Calculated properties

tetragonal Rh2GaFe2LiO8 [P4_32_12, #96], transition: Néel / HSE06 fit to orders (remark: from a doubtful fit) / Curie-Weiss temperature by the fit to orders in HSE06: -57 K